We ran OFR2 on Ti2TaGe6 [C222] and found that its density of states within about 0.4 eV of the Fermi level is 0.347 states/eV per atom.
We ran DFT-r2SCAN on AlZnNO [Pca2<sub>1</sub>, orthorhombic] and found that its lattice constant a is 5.480 Å, its lattice constant b is 6.316 Å, its lattice constant c is 5.100 Å, its density is 4.605 g/cm³, its mean distance to the nearest neighbour is 1.868 Å and its mean distance from Al to its 4 nearest neighbours is 1.858 Å.
We ran r2SCAN+D3(BJ) on a sheet of HfSeH<sub>2</sub> [R-3m, rhombohedral] (2-layer stack) and found that its electron effective mass is 0.72 m_e.
When the (11-20) surface of CoPtNi2Si5 [P3m1] (3.7 Å film) is calculated with DFT-HSE06 (remark: doubtful: it includes the strain energy of another functional's geometry), the surface energy is 1.1 J/m2.